ScSi<sub>2</sub>NbO<sub>8</sub> [I-4m2], Fe-for-Si substitution (Fe<sub>Si</sub>) (site 1 of 2), sublattice concentration 1/6 by PBEsol => net spin moment of the cell 4 μB, largest spin moment on one atom 2.616 μB
HfZr<sub>3</sub>O<sub>8</sub> [P-4m2], In-for-Hf substitution (In<sub>Hf</sub>), sublattice concentration 1/4 by PBEsol (remark: doubtful) => net spin moment of the cell 0.002 μB, largest spin moment on one atom 0.000 μB
MgZnO<sub>2</sub> [Cm], Cu-for-Mg substitution (Cu<sub>Mg</sub>) (site 4 of 4), sublattice concentration 1/8 by PBEsol => net spin moment of the cell 1 μB, largest spin moment on one atom 0.563 μB
antifluorite Li2Se [Fm-3m], As substituting for Se, 1 in 16 by BLYP => net spin moment of the cell 1 μB, largest spin moment on one atom 0.475 μB